First-principles data

We ran rev-vdW-DF2//r2SCAN+rVV10 on the reaction Hf(NMe2)4 → HfC8H24N4(H)* (in which the surface's O-H bond parts, with what it took from the surface in brackets; Hf(NMe2)4 = tetrakis(dimethylamido)hafnium) at a full inhibitor layer of pinacolborane (bound by HBpin + H* → BC6H12O2* + H2; 3.3 per nm²) on non-crystalline HfO2 with 6.7 surface OH groups per square nanometer (1.19 nm² surface unit cell) (remark: not checked against measurements; one patch of a glass that a learned potential made) and found that its energy of the adsorbed products relative to the separated reactants is 1.61 eV. We ran transition-state theory on r2SCAN+rVV10 on bis(cyclopentadienyl)nickel adsorbed on a full inhibitor layer of (dimethylamino)trimethylsilane (bound by SiMe3(NMe2) + H* → SiC3H9* + C2H7N; 2.8 per nm²), less one molecule per cell, on non-crystalline SiO2 with 4.1 surface OH groups per square nanometer (1.45 nm² surface unit cell) (remark: not checked against measurements; one patch of a glass that a learned potential made; the slab has a lower form; with estimated vibrations) and found that its Ea(molecular desorption, 250 °C) in the Arrhenius rate law is 0.57 eV, its log10 of the prefactor of molecular desorption in s⁻¹ at 250 °C is 16.2, its log10 k_des (k_des in s⁻¹) for desorption of the intact molecule at 150 °C is 9.4, its log10 k_des (k_des in s⁻¹) for desorption of the intact molecule at 250 °C is 10.7 and its log10 k_des (k_des in s⁻¹) for desorption of the intact molecule at 350 °C is 11.6. When bis(ethylcyclopentadienyl)ruthenium adsorbed on a full inhibitor layer of 1,3-diisopropylimidazol-2-ylidene (bound by IiPr → C9H15N2* + ½ H2; 1.7 per nm²), less one molecule per cell, on bare TiN(100) (1.78 nm² cell) is calculated with transition-state theory on optB88-vdW//r2SCAN+rVV10 (remark: not checked against measurements; its electronic state is in doubt; with estimated vibrations), the Ea(molecular desorption, 250 °C) in the Arrhenius rate law is 1.22 eV, the log10 k_des (k_des in s⁻¹) for desorption of the intact molecule at 150 °C is 3.7, the log10 k_des (k_des in s⁻¹) for desorption of the intact molecule at 250 °C is 6.5 and the log10 k_des (k_des in s⁻¹) for desorption of the intact molecule at 350 °C is 8.4.